crystal & space group & functional & result \\
\hline
Ba2PuS6 & P42/nmc & r²SCAN+rVV10 & mean Bader effective charge Q$_B$ of Ba 1.50 e; mean Bader effective charge Q$_B$ of Pu 1.94 e; mean Bader effective charge Q$_B$ of S -0.82 e \\
Ca-Ru compound Ca$_3$Ru & Pnma & r2SCAN & (ρλ)_max (worst transport axis) 51.8 ×10⁻¹⁶ Ω m² \\
Mg-Cu-Ag compound Mg$_4$Cu$_3$Ag & P4/mmm & r2SCAN & mean Bader effective charge Q$_B$ of Mg 1.55 e; mean Bader effective charge Q$_B$ of Cu -1.52 e; mean Bader effective charge Q$_B$ of Ag -1.65 e \\
BaSn$_2$I$_6$ (barium tin iodide) & R$\bar{3}$m & HSE06 & calculated smallest valence-to-conduction band separation at the same k-point 2.56 eV; calculated band-gap energy (incl. SOC) 2.21 eV; calculated minimum direct band gap with spin-orbit coupling 2.35 eV \\
In2PaTaO8 & Cmmm & r2SCAN & protactinium 5f occupation number per atom 1.5; centre of gravity of the occupied Pa 5f states with respect to the top of the valence band -1.88 eV; tantalum 5d occupation number per atom 2.3; centre of gravity of the occupied Ta 5d states with respect to the top of the valence band -3.51 eV; oxygen 2p occupation number per atom 4.8; centre of gravity of the occupied O 2p states with respect to the top of the valence band -2.23 eV \\
CsRb$_2$BAs$_2$ & C2/c & r²SCAN+rVV10 & average Bader volume of Cs 39.9 Å^3; average Bader volume of Rb 30.7 Å^3; average Bader volume of B 16.3 Å^3; average Bader volume of As 46.2 Å^3 \\
Y-Ru compound Y$_3$Ru & Pnma & r2SCAN & mean Bader effective charge Q$_B$ of Y 1.03 e; mean Bader effective charge Q$_B$ of Ru -3.09 e \\
KTlCeBr$_6$ (potassium thallium cerium bromide) & P4$_2$nm & r²SCAN+rVV10 & average Bader volume of K 22.1 Å^3; average Bader volume of Tl 32.4 Å^3; average Bader volume of Ce 18.8 Å^3; average Bader volume of Br 43.6 Å^3 \\
SrScIrO$_6$ (strontium scandium iridium oxide) & P312 & r2SCAN & μ_0M_s 0.18 T; P(E$_F$) 100 % \\
YRu3B2 & P6/mmm & r2SCAN & mean Bader effective charge Q$_B$ of Y 1.68 e; mean Bader effective charge Q$_B$ of Ru -0.36 e; mean Bader effective charge Q$_B$ of B -0.30 e \\
Sr$_2$InSbTe$_5$ & Cmc2$_1$ & r²SCAN+rVV10 & average volume per atom 34 Å^3/atom \\
FrBiS2 & R-3m & r²SCAN+rVV10 & zz component of the Fr electric-field-gradient tensor in its principal axis system -39.2 ×10²¹ V/m²; η$_Q$(Fr) 0.00; zz component of the Bi electric-field-gradient tensor in its principal axis system 2.98 ×10²¹ V/m²; η$_Q$(Bi) 0.00; magnitude of e²qQ/h at the Bi site 30.4 MHz; frequency of the uppermost Bi NQR line 5.06 MHz \\